First-principles data

vacancy on the Si site near the interface of SiO2 and relaxed Si0.25Ge0.75 (001), d_int = 8.0 Å in Si0.25Ge0.75 (interface #1), 1NN shell: 3 Ge, 1 Si; HSE (remark: one site in one model; this method missed its lab check); isotropic HFCC (73Ge) of the atom with the largest spin population, charge state -3: -193.0 MHz